ZnB2C8N8 (space group P-3m1, No. 164) by r2SCAN+rVV10 → volume 14.9 Å³/atom
anti-Th3P4-type Nd4Sb3, (310) slab by r2SCAN+rVV10 → surface formation energy 1.10 J/m2
Nb6Mg3O11 (space group P-3m1, No. 164) by HSE → dominant Raman peak frequency from the HSE06 hybrid functional 393 cm^-1, dS/dΩ of the strongest Raman line with ω > 50 cm⁻¹ (HSE06) 4409.7 10⁻⁹ per cm and steradian, total Raman scattering efficiency above 50 cm⁻¹ (HSE06, LO modes excluded) 6909.7 10⁻⁹ per cm and steradian, area of the dominant Raman line normalised to that of the whole spectrum, from the HSE06 hybrid functional 64 %, highest Γ-point phonon frequency without LO–TO splitting (HSE06) 725 cm^-1
Dy(CN2)F (space group Cmcm) by r2SCAN+rVV10 (remark: 4f moments left out) → net spin moment 0.00 μB per atom